First-principles data

Within DFT (PBE), HfSiC2 (space group R3m) (+2.25% biaxial strain in the (0001) plane) is found to have an ε(0) of 16.5.
Within DFT (PBE), KO$_{3}$Br (space group R3m, No. 160) (+2.4% uniaxial strain along [1-100], other dimensions held) is found to have an ε(0) of 7.2. Experiment gives unstrained KO3Br (R3m) a static permittivity of 7.3 (298 K, at 2 MHz).
beta-MgCl2 (space group P-3m1) was studied in PBE+D3(BJ), where its ε(0) equals 5.4.
Within DFT (PBEsol), alpha-cristobalite SiO$_{2}$ (+2.4% biaxial strain in the (001) plane) is found to have an ε(0) of 3.9. Experiment gives unstrained SiO2 (cristobalite, P41212) a static permittivity of 3.81 (ceramic, microwave frequency).